Formula  Symmetry  Theory  Calculated band gap [eV]
HfZrV<sub>2</sub>Ge<sub>2</sub>  P4mm, tetragonal  AM05  0.00